| formula | space group | system | theory | remark | result |
|---|---|---|---|---|---|
| TaMo7 | P4/mmm | -2.4% uniaxial strain along [110], other dimensions held | DFT-LDA | doubtful | density of electronic states g(E) within roughly 0.2 eV on either side of the Fermi level 0.514 states/eV per atom |
| Cu1 Ni1 O2 | No. 98 | (100)-plane biaxial strain: +3% | DFT (PBEsol) | - | density of electronic states g(E) within roughly 0.2 eV on either side of the Fermi level 0.680 states/eV per atom; E_strain 11.30 meV per atom; average in-plane normal stress (+ tensile, − compressive) 5.967 GPa |
| Cd1 Mg2 S2 Te1 | No. 156 | - | rev-vdW-DF2 | - | density of electronic states g(E) within roughly 0.2 eV on either side of the Fermi level 0.104 states/eV per atom |
| Ge5 Sn1 V3 | No. 5 | - | HSE06 hybrid DFT | - | density of electronic states g(E) within roughly 0.2 eV on either side of the Fermi level 0.406 states/eV per atom |
| Mo8 Ti1 | No. 139 | - | SG4 | - | density of electronic states g(E) within roughly 0.2 eV on either side of the Fermi level 0.527 states/eV per atom |
| CaPd3Ge | Imma | on the lattice of BaPd3Ge | r2SCAN+rVV10 | - | density of electronic states g(E) within roughly 0.2 eV on either side of the Fermi level 0.401 states/eV per atom |
| discandium carbide | No. 164 | - | r2SCAN meta-GGA | - | density of electronic states g(E) within roughly 0.2 eV on either side of the Fermi level 0.776 states/eV per atom; average electron speed at the Fermi level 2.203 10⁵ m/s |
| Au5Sn | R32 | -3% biaxial strain in the (0001) plane | r2SCAN meta-GGA | doubtful: the k-mesh, or the interpolation on it, may be too coarse | density of electronic states g(E) within roughly 0.2 eV on either side of the Fermi level 0.284 states/eV per atom; E_strain 20.14 meV per atom |
| C1 Ge1 Sn1 | No. 119 | - | HSE06 hybrid DFT | - | density of electronic states g(E) within roughly 0.2 eV on either side of the Fermi level 0.209 states/eV per atom |
| Ni1 Ru7 | No. 187 | -1.5% equibiaxial strain in (101̄0), other strain components zero | SCAN | - | density of electronic states g(E) within roughly 0.2 eV on either side of the Fermi level 1.019 states/eV per atom |
| C2 Ta1 Ti3 Tl2 | No. 156 | - | r2SCAN meta-GGA | - | density of electronic states g(E) within roughly 0.2 eV on either side of the Fermi level 0.365 states/eV per atom; Voigt–Reuss–Hill shear modulus 89.68 GPa; Hill-averaged Young's modulus 222.0 GPa; elastic stiffness constant C11 265.4 GPa; elastic stiffness constant C12 56.43 GPa; elastic stiffness constant C13 95.72 GPa |
| Cd1 N1 Rh1 Sr2 | No. 123 | - | HSEsol | - | density of electronic states g(E) within roughly 0.2 eV on either side of the Fermi level 0.250 states/eV per atom |
| titanium diselenide | No. 186 | (0001)-plane biaxial strain: +1.6% | N12 | doubtful: the average over energy may be far from the value at the Fermi level itself, and can even change the other way | density of electronic states g(E) within roughly 0.2 eV on either side of the Fermi level 0.371 states/eV per atom |
| iron monosilicide | No. 221 | (111)-plane biaxial strain: +0.5% | DFT (PBEsol) | doubtful: the k-mesh, or the interpolation on it, may be too coarse | density of electronic states g(E) within roughly 0.2 eV on either side of the Fermi level 0.351 states/eV per atom; average electron speed at the Fermi level 1.641 10⁵ m/s |
| Mg1 Sn3 Sr2 | No. 8 | - | DFT (PBEsol) | - | density of electronic states g(E) within roughly 0.2 eV on either side of the Fermi level 0.290 states/eV per atom; Voigt–Reuss–Hill shear modulus 18.07 GPa; Hill-averaged Young's modulus 46.76 GPa; ν_VRH 0.294; longitudinal wave velocity of the polycrystalline aggregate 3.442 km/s; polycrystalline shear wave velocity 1.860 km/s |
| As4 Ca1 La1 Ni4 | No. 123 | - | DFT (PBEsol) | - | density of electronic states g(E) within roughly 0.2 eV on either side of the Fermi level 0.474 states/eV per atom |
| La1 Mg3 Zr2 | No. 123 | - | mBEEF | doubtful | density of electronic states g(E) within roughly 0.2 eV on either side of the Fermi level 1.035 states/eV per atom |
| hafnium | No. 166 | - | DFT (PBEsol) | - | density of electronic states g(E) within roughly 0.2 eV on either side of the Fermi level 1.025 states/eV per atom; average electron speed at the Fermi level 3.707 10⁵ m/s |
| Ba1 Cr1 S2 | No. 129 | (001)-plane biaxial strain: +1.5% | TM | - | density of electronic states g(E) within roughly 0.2 eV on either side of the Fermi level 0.162 states/eV per atom; spin polarisation of the electronic states near the Fermi level 84.01 %; largest local spin magnetic moment μ_spin 3.530 μB; E_strain 4.982 meV per atom; average in-plane normal stress (+ tensile, − compressive) 2.236 GPa |
| L12 TiPd3 | Pm-3m | -3.6% uniaxial strain along [111] | r2SCAN meta-GGA | - | density of electronic states g(E) within roughly 0.2 eV on either side of the Fermi level 0.496 states/eV per atom; average electron speed at the Fermi level 2.352 10⁵ m/s; E_strain 19.28 meV per atom; σ_uniaxial (tensile > 0) -11.55 GPa |
| Cu2 Hf3 Si4 | No. 12 | - | DFT (PBEsol) | - | density of electronic states g(E) within roughly 0.2 eV on either side of the Fermi level 0.238 states/eV per atom |
| anti-CdI2-type Ti2O | P-3m1 | - | DFT (PBEsol) | - | density of electronic states g(E) within roughly 0.2 eV on either side of the Fermi level 0.363 states/eV per atom; average electron speed at the Fermi level 3.697 10⁵ m/s |
| Cu2 La1 Ni1 | No. 160 | - | r2SCAN+SOC | - | density of electronic states g(E) within roughly 0.2 eV on either side of the Fermi level 0.476 states/eV per atom |
| Ag1 Cr1 Zr2 | No. 123 | +2% equibiaxial strain in (001), other strain components zero | DFT (PBEsol) | - | density of electronic states g(E) within roughly 0.2 eV on either side of the Fermi level 1.065 states/eV per atom; average electron speed at the Fermi level 2.946 10⁵ m/s; E_strain 10.93 meV per atom; average in-plane normal stress (+ tensile, − compressive) 5.070 GPa |
| Ga2 S2 Te1 | No. 166 | - | TM | - | density of electronic states g(E) within roughly 0.2 eV on either side of the Fermi level 0.230 states/eV per atom |
| Co1 Hf8 | No. 139 | - | r2SCAN meta-GGA | - | density of electronic states g(E) within roughly 0.2 eV on either side of the Fermi level 1.388 states/eV per atom |
| MnP-type WP | Pnma | - | HSEsol | - | density of electronic states g(E) within roughly 0.2 eV on either side of the Fermi level 0.288 states/eV per atom |
| PtCo3 | Pm-3m | on the lattice of PtCu3 | DFT (PBEsol) | - | density of electronic states g(E) within roughly 0.2 eV on either side of the Fermi level 1.237 states/eV per atom; average electron speed at the Fermi level 3.181 10⁵ m/s; spin polarisation of the electronic states near the Fermi level -71.55 %; largest local spin magnetic moment μ_spin 1.792 μB |
| Ga7 Ni2 Sc1 | No. 139 | - | vdW-DF3-opt1 | - | density of electronic states g(E) within roughly 0.2 eV on either side of the Fermi level 0.288 states/eV per atom |
| tungsten carbide | No. 129 | (100)-plane biaxial strain: +2.25% | MS2 | - | density of electronic states g(E) within roughly 0.2 eV on either side of the Fermi level 0.473 states/eV per atom; average electron speed at the Fermi level 7.260 10⁵ m/s |
| InGa2B2Sb5 | R3m | - | r2SCAN meta-GGA | - | density of electronic states g(E) within roughly 0.2 eV on either side of the Fermi level 0.072 states/eV per atom |
| Fe1 V6 W1 | No. 38 | +1% equibiaxial strain in (001), other strain components zero | SG4 | - | density of electronic states g(E) within roughly 0.2 eV on either side of the Fermi level 1.108 states/eV per atom |